First-principles data

Na2AgMnBr5 in Cmc21 / r2SCAN+U+rVV10 / net spin moment: 0.0 μB/atom
monoclinic CaFe<sub>2</sub>O<sub>12</sub>Si<sub>4</sub> in C2, #5 / r2SCAN+U / net spin moment: 0.0 μB/atom
SrCaIr4 in F-43m / DFT (r2SCAN) / net spin moment: 0.2 μB/atom
rhombohedral S<sub>2</sub>Se<sub>4</sub>TaW<sub>2</sub> in R3m, #160 / r2SCAN+rVV10 / net spin moment: 0.1 μB/atom